First-principles data

When NbV2P in Cmcm (species: P) is calculated with r2SCAN meta-GGA, the mean energy to give off all its P as a solid is 2.95 eV per P atom and the maximum weight loss as P is 13.7 %.